Simulation summary

TiNiZn₃ (Pm3̄m); r²SCAN; shear modulus 68.3 GPa; Young's modulus 175 GPa; Poisson's ratio ν 0.28; ρ 7.36 g/cm3; bulk modulus (K) 135 GPa; universal elastic anisotropy index 1.9
SrAgScTe₃ (C2/m); r²SCAN+rVV10; calculated minimum direct energy gap 0.57 eV; calculated Eg^SOC 0.31 eV
La3Mg2Au3Sn (Amm2); r²SCAN; elastic tensor component C11 106 GPa; elastic tensor component C12 59.1 GPa; elastic tensor component C13 51.8 GPa; elastic tensor component C22 94.4 GPa; elastic tensor component C23 45.5 GPa; elastic tensor component C33 96.0 GPa
TiNb₃Al₄ (Pmn2₁); r²SCAN; ρλ along the worst axis 37.6 ×10⁻¹⁶ Ω m²
Sr₃Pt₂Au (Cmmm); r²SCAN; volume-normalised absorption cross-section of a small spherical particle in water over 400–700 nm 22 μm²/μm³; volume-normalised absorption cross-section of a small spherical particle in water over 700–1350 nm 7.7 μm²/μm³
Zr₂CoZn₃ (R3̄m); r²SCAN; smallest zinc–zinc separation d_min 2.56 Å; distance between the nearest cobalt and zinc atoms 2.58 Å; distance between the nearest zirconium and cobalt atoms 3.00 Å
Pd₅Au₂Al (I4/mmm); r²SCAN; DOS at EF with SOC 0.71 per eV per atom
K3Li(SeO4)2 (P-3m1); r²SCAN shifted to the HSE06 gap; n∞ 1.63; electronic part of the relative permittivity (εel) 2.66; refractive index n (λ = 589 nm) 1.65; long-wavelength Δn 0.017; birefringence (λ = 589 nm) 0.018; Abbe value 59
Pb4VSb3O13 (Cm); r²SCAN+U; energy above the ground-state hull 0.0 meV/atom; ρ 8.31 g/cm3; E_form (SOC) -1.661 eV atom⁻¹
Ba8IrPt2In (P2/m); r²SCAN; density of states at the Fermi level 0.58 per eV per atom
Sc₅ZrZn₄ (P4/mmm); r²SCAN; Drude plasma energy ħΩ_p 3.30 eV; vF,rms 3.12 ×10⁵ m/s; λ × ρ0 15.2 ×10⁻¹⁶ Ω m²; minimum unscreened plasma frequency 1.99 eV; largest principal plasma frequency 3.79 eV; ρλ product along the best axis 11.9 ×10⁻¹⁶ Ω m²
Ir₂Cu₃ (R3̄m); r²SCAN; ρλ along the worst axis 17.8 ×10⁻¹⁶ Ω m²
YbTc₂O₈ (P3̄m1); r²SCAN+rVV10; ΔHf -1.99 eV atom⁻¹
YPd₅As₂ (Immm); r²SCAN; lightness in the CIE L*a*b* color space 75; a* coordinate in CIELAB color space 3; CIELAB b* 6; CIELAB chroma 7
Sr₃Pd₇In₂ (R3̄m); r²SCAN; width of the energy range where the principal components of Re ε differ in sign 0.00 eV; interband ε2 averaged over 800–2500 nm 32
Cu5Mn2(PO4)4(OH)2 (P-1); r²SCAN+U; electron effective mass in a direction tilted 8 degrees from the c axis 12 mₑ
chromic fluoride (CrF₃) (Pnma); r²SCAN+U; shear modulus 45.9 GPa; Young's modulus 103 GPa; Poisson's ratio ν 0.12; ρ 3.79 g/cm3; bulk modulus (K) 43.3 GPa; universal elastic anisotropy index 2.9 [observed: CrF3 (R-3c): density 3.8 g/cm³ (288 to 298 K), bulk modulus 29.2 GPa]
Sr₂RhPt₃Ga₄ (P4̄m2); r²SCAN; lightness in the CIE L*a*b* color space 83; a* coordinate in CIELAB color space -3; CIELAB b* 8; CIELAB chroma 8
SrBr2·H2O (Pnma); HSE06; calculated minimum direct energy gap 5.52 eV; calculated Eg^SOC 5.39 eV; calculated direct band gap with SOC 5.39 eV
osmium digermanide (OsGe₂) (C2/m); r²SCAN; average volume of osmium atoms by Bader partitioning 18.2 Å³; average volume of germanium atoms by Bader partitioning 14.5 Å³
AuSnF (C2); r²SCAN; 2p orbital population per F atom (occupied states) 5.6; band center ε_2p − EF of occupied F states -5.98 eV
Rb₃Sr₂PaO₆ (C2/m); HSE06; calculated bandgap 5.00 eV
Sc₂SbS (R3̄m); r²SCAN; shear modulus 53.1 GPa; Young's modulus 131 GPa; Poisson's ratio ν 0.24; ρ 4.75 g/cm3; bulk modulus (K) 83.4 GPa; universal elastic anisotropy index 0.64
UHSBr (R3m); r²SCAN+rVV10; net magnetization 0.28 T